formula; symmetry; system; theory; remark; result
CdGa4ON4; P3m1; no spin; r²SCAN; -; average volume per atom 12.2 Å^3/atom
K4Tl8La4SeS11; No. 6; -; r²SCAN+rVV10; -; average volume per atom 31.4 Å^3/atom
Sn17Ge2; No. 1; -; r²SCAN; -; heat of formation 0.13 eV atom⁻¹
CaIrP; No. 198; -; r²SCAN; -; bulk modulus K 113 GPa
Ga8ON7; P3m1; -; r²SCAN; -; heat of formation -0.68 eV atom⁻¹
LaNb3O8; Amm2; -; r²SCAN; -; "lowest principal plasma energy 0.15 eV; ratio of the second-largest to the largest principal plasma energy 0.62; flat-surface solar absorptance 64 %; visible light transmission (VLT) at 10 nm film thickness 81 %; plasmonic figure of merit −ε′/ε″ at 633 nm 0.00; 633 nm reflectivity 31 %"
Cr3Co2CP; No. 227; -; r²SCAN; -; average volume per atom 10.5 Å^3/atom
V3(O2)F13; C2; -; r²SCAN+U+rVV10; -; density 2.68 g/cc
Pd2Pt; P-3m1; -; optB86b-vdW; -; calculated bandgap energy 0.00 eV
(10-13)-oriented RaPo surface; No. 194; -; r²SCAN; -; surface energy per unit area 0.42 J/m2
(110)-oriented BeGeN2 surface; No. 33; -; r²SCAN; may be polar; surface energy per unit area 2.24 J/m2
In6Ga4Te25; I-4; -; r²SCAN+rVV10; -; net magnetization 0.00 μ_B/atom